Al2SeSCl2 in Pm (+1.2% axial strain in the [010] direction) was studied in rev-vdW-DF2, where its 50th-percentile optical transition energy equals 7.089 eV.
Within r2SCAN meta-GGA, Mg2ZnCdO4 in C2/m is found to have a 50th-percentile optical transition energy of 9.480 eV.
Within r2SCAN meta-GGA, CsKTeF6 in P312 is found to have a 50th-percentile optical transition energy of 9.260 eV.
InGaAl8As4Sb6 in Pm was studied in DFT (PBEsol), where its 50th-percentile optical transition energy equals 3.612 eV.
Within r2SCAN+D3(BJ), CO2 in P42/mnm (under 8 GPa pressure) is found to have a 50th-percentile optical transition energy of 10.10 eV.
NaScTe2 in R-3m was studied in LAK, where its 50th-percentile optical transition energy equals 4.040 eV.
RaPtCl6 in R-3m was studied in SG4, where its 50th-percentile optical transition energy equals 5.978 eV.
Rb2KCu3Bi2 in R-3m (at the lattice parameters of Rb2KCu3Sb2) was studied in r2SCAN meta-GGA, where its 50th-percentile optical transition energy equals 3.103 eV.